DFT results

DFT-HSE06 predicts that interstitial H in amorphous InGaZnO4 of low density (4.75 g/cm³) (168-atom sample no. 3, Fermi level at the conduction band minimum, against ½H2) (remark: a learned potential made the glass; not checked against measurements; includes a lasting rearrangement of the glass) has a formation energy at the most stable site (charge -1, as a hydroxyl beside two trapped electrons) of -0.10 eV.